First-principles data

| Formula | Functional | Remark | Reaction energy at infinite separation of the adsorbed species [eV] |
|---|---|---|---|
| elementary step CCCCC* + * → CCC* + C2* on Ru(10-15) | rev-vdW-DF2 | not checked against measurements | -0.83 |
| the reaction Mo(Cp)* + O* → Mo(cyclo[CCHCHCHCH])* + OH* on Mo(321) | optB88-vdW//rev-vdW-DF2 | this method puts whole depositions too far uphill | 0.23 |